Simulation summary

antifluorite Mg₂Pb (biaxially strained by +0.75% in the (001) plane) was studied in PBE, where its lowest Γ-point phonon frequency excluding acoustic modes (imaginary reported as negative) equals 161.4 cm⁻¹.
ordered Sn₀.₄Ge₀.₆ [No. 8] was studied in PET-MAD-S 1.6 (machine-learned potential), where its bulk modulus B equals 51 GPa.
ordered Hg₀.₅Zn₀.₅S [No. 156] was studied in Stillinger-Weber (force field), where its lowest Γ-point phonon frequency excluding acoustic modes (imaginary reported as negative) equals 74.48 cm⁻¹.
Within PET-OMat-S (machine-learned potential), As2 Hg1 O6 [No. 162] (biaxially strained by +2.25% in the (0001) plane) is found to have a lowest Γ-point phonon frequency excluding acoustic modes (imaginary reported as negative) of 92.16 cm⁻¹.